formula	space group	case	method	remark	result	experiment
Sb	P6/mmm	-	RPBE+D3	-	density of states within about 0.2 eV of the Fermi level 0.560 states/eV per atom; mean Fermi velocity 15.05 10⁵ m/s	-
SrSnO3	Pm-3m	on the lattice of SrTiO3	r²SCAN	without LO-TO splitting	highest zone-center phonon frequency 856 cm-1	-
AlAs<sub>2</sub>In<sub>3</sub>N<sub>2</sub>	R3m	-	GGA-PBE	-	computed band gap 0.0 eV	-
Al<sub>2</sub>As<sub>5</sub>Ga<sub>2</sub>In	I-4m2	(001) plane strained biaxially by +2%	GGA-PBEsol	-	lattice constant a 4.150 Å; lattice constant c 28.19 Å; density 4.670 g/cm³; mean distance to the nearest neighbour 2.495 Å; shortest distance from Ga to its first shell of neighbours 2.480 Å; longest distance from Ga to its first shell of neighbours 2.489 Å	-
O3-type CrNaS<sub>2</sub>	-	-	MACE-MPA-0 (machine-learned potential)	without LO-TO splitting	highest zone-center phonon frequency 300 cm-1	-
CaGe<sub>2</sub>	I4/mmm	-	GGA-PBEsol	-	computed band gap 0.0 eV	-
Gd2SeTe	R-3m	-	GGA-PBEsol	-	volume 26 Å³/atom	-
Ag<sub>3</sub>GeLa<sub>3</sub>Si<sub>2</sub>	P-6	(0001) plane strained biaxially by +1%	GGA-PBEsol	doubtful	density of states within about 0.2 eV of the Fermi level 0.177 states/eV per atom	-
MgZn<sub>2</sub>	C2/c	-	GGA-PBEsol	-	formation energy 0.0 eV/atom	MgZn2 (MgZn2 type (C14), P63/mmc): formation enthalpy = -32.7 kJ/mol (298 K)
N<sub>2</sub>PbSi	P3m1	-	LDA	-	hole mass (harmonic mean over directions) 0.425 m_e	-
PdCo2Si6	P-3m1	-	rev-vdW-DF2	-	formation energy -0.4 eV/atom	-
As<sub>2</sub>Nb<sub>3</sub>P<sub>2</sub>Ta	Cm	uniaxial strain ε = -0.8% along [010]	GGA-PBE	-	lowest optical phonon at the zone centre (negative if imaginary) 125.7 cm⁻¹	-
Ge<sub>4</sub>Ni<sub>2</sub>PdRu	Pm	(001) plane strained biaxially by -2.25%	PET-OMat-S (machine-learned potential)	-	volume 15 Å³/atom	-
AlGeNa	F-43m	-	GGA-PBEsol	without LO-TO splitting	highest zone-center phonon frequency 270 cm-1	-
InN<sub>3</sub>Sc<sub>2</sub>	Immm	with the lattice vectors of YSc<sub>2</sub>N<sub>3</sub>	PET-OMat-S (machine-learned potential)	without LO-TO splitting	highest zone-center phonon frequency 499 cm-1	-
MgZn5O6	P3m1	+1% uniaxial strain along [1-100]	rigid-ion Morse (force field)	-	volume 12 Å³/atom	-